Simulation summary

Within rev-vdW-DF2 on r2SCAN+rVV10 geometries, the reaction Si-O + HBr → Si-Br + H-O of one molecule with one Si-O bond in Si4O5N2 (amorphous) (at one 1.61 Å bond picked as typical, with the attacked Si bonded to 3 O and 1 N, and the leaving O to 2 Si at an angle of 149° to the bond) (remark: not checked against measurements; a learned potential made the glass) is found to have a pre-reaction complex (PRC) formation energy from the free gas molecule and the empty glass host of 1.49 eV.